{"formula": "rhombohedral Co2Ni2Cu3", "sg": "R3m", "case": "Fe atom occupying a Ni lattice site (site 1 of 2), with 12.5% iron", "xc": "GGA-PBEsol", "electronic density of states near the Fermi level (within about 0.4 eV) [states/eV per atom]": 0.862, "spin polarization near the Fermi level [%]": -46.39, "net μ_spin per cell [Bohr magnetons]": 18.1, "max. atomic spin moment m_s [Bohr magnetons]": 2.764}
{"formula": "tetragonal HfTiAuCu", "sg": "P4mm", "case": "Co atom occupying a Cu lattice site, with 25% cobalt", "xc": "HISS", "electronic density of states near the Fermi level (within about 0.4 eV) [states/eV per atom]": 0.460}
{"formula": "tetragonal Sr2Pt3AgAl4", "sg": "P-4m2", "case": "neutral missing Al atom (site 2 of 3), supercell of 30 atoms", "xc": "OFR2", "electronic density of states near the Fermi level (within about 0.4 eV) [states/eV per atom]": 0.507}
{"formula": "Heusler MnIr2Ga", "xc": "GGA-PBEsol", "electronic density of states near the Fermi level (within about 0.4 eV) [states/eV per atom]": 0.540, "spin polarization near the Fermi level [%]": 88.79, "max. atomic spin moment m_s [Bohr magnetons]": 3.375}
{"formula": "monoclinic Ta2MoAlN2", "sg": "P21/m", "case": "neutral Al-on-Ta antisite defect (site 2 of 2), supercell of 24 atoms", "xc": "r²SCAN", "electronic density of states near the Fermi level (within about 0.4 eV) [states/eV per atom]": 0.236}
{"formula": "tetragonal MgNiSi", "sg": "I4/mmm", "case": "Al atom occupying a Si lattice site, 1 out of 10", "xc": "HSE12s", "electronic density of states near the Fermi level (within about 0.4 eV) [states/eV per atom]": 0.316}
{"formula": "hexagonal Nb4B2SnAs", "sg": "P-6m2", "case": "Ta atom occupying a Nb lattice site (site 1 of 2), 1 out of 16", "xc": "GGA-PBEsol", "electronic density of states near the Fermi level (within about 0.4 eV) [states/eV per atom]": 0.350}
{"formula": "orthorhombic TaNbMo2S8", "sg": "Pmm2", "case": "neutral missing Mo atom (site 1 of 2), supercell of 24 atoms", "xc": "HSE06+D3(BJ)", "electronic density of states near the Fermi level (within about 0.4 eV) [states/eV per atom]": 0.544}
{"formula": "hexagonal ordered Hf0.5Ti1.5C", "sg": "P63/mmc", "case": "neutral missing Hf atom, supercell of 48 atoms", "xc": "r²SCAN+SOC", "electronic density of states near the Fermi level (within about 0.4 eV) [states/eV per atom]": 0.610}
{"formula": "Ni2As", "sg": "Fm-3m", "case": "Ga substituting for As, 12.5% Ga", "xc": "HISS", "electronic density of states near the Fermi level (within about 0.4 eV) [states/eV per atom]": 0.559}
{"formula": "cubic Cu4Sn3Pb5", "sg": "P-43m", "xc": "GGA-PBEsol", "remark": "doubtful", "electronic density of states near the Fermi level (within about 0.4 eV) [states/eV per atom]": 0.569, "alloy formation enthalpy from the Fm-3m parent compounds CuSn2 and CuPb2 [meV per atom]": 11.71}
{"formula": "tetragonal Zr4CuP", "sg": "P4/mcc", "xc": "r²SCAN", "electronic density of states near the Fermi level (within about 0.4 eV) [states/eV per atom]": 0.843}
{"formula": "tetragonal YPd7Si2", "sg": "I4/mmm", "case": "neutral O at an interstitial site, supercell of 30 atoms", "xc": "r²SCAN", "electronic density of states near the Fermi level (within about 0.4 eV) [states/eV per atom]": 0.275}
{"formula": "tetragonal SrY2Sn9", "sg": "P4/mmm", "case": "In atom occupying a Sn lattice site (site 1 of 4), 1 out of 18", "xc": "GGA-PBEsol", "electronic density of states near the Fermi level (within about 0.4 eV) [states/eV per atom]": 0.451}
{"formula": "trigonal BaScP2O8", "sg": "P-3m1", "case": "neutral missing P atom, supercell of 36 atoms", "xc": "GGA-PBEsol", "electronic density of states near the Fermi level (within about 0.4 eV) [states/eV per atom]": 0.559}
{"formula": "Cu3Au-type PtCu3", "case": "Fe atom occupying a Pt lattice site, with 25% iron", "xc": "LDA", "electronic density of states near the Fermi level (within about 0.4 eV) [states/eV per atom]": 0.525, "spin polarization near the Fermi level [%]": -43.47, "net μ_spin per cell [Bohr magnetons]": 3.113, "max. atomic spin moment m_s [Bohr magnetons]": 2.656}